DFT results

| formula | method | remark | activation energy Ea (reference: reactants adsorbed separately) [eV] |
|---|---|---|---|
| reaction Ti(C2H5)CpCl2* + H* → TiCpCl2* + C2H6* on Al-terminated γ-TiAl(110) | RPBE//rev-vdW-DF2 | the barrier may be far too high, as the path may not begin at the reactant's lowest pose | 1.16 |